At the HSE level, PbTh2O4F2 (#59) shows a calculated band gap of 5.00 eV.
According to HSE, LiMn2AsS (#129) has a calculated band gap of 1.76 eV.